| compound | system | theory | internuclear separation of the reacting Rh–O bond in the first reactant [Å] | Mayer bond order (MBO) of the reactive Rh–O bond in the first reactant | Hirshfeld charge q_Rh in reactant 1 [e] | reacting H-Si bond distance in reactant 2 [Å] | Mayer bond order of the reacting H-Si bond in the second reactant |
|---|---|---|---|---|---|---|---|
| the gas-phase silylation Rh(acac)(cod) + SiH2Cl2 → Rh(SiHCl2)(cod) + Hacac | Hacac: acetylacetone (enol), acac: acetylacetonate, cod: 1,5-cyclooctadiene | ωB97X-D3(BJ) | 2.05 | 0.70 | 0.34 | 1.47 | 0.94 |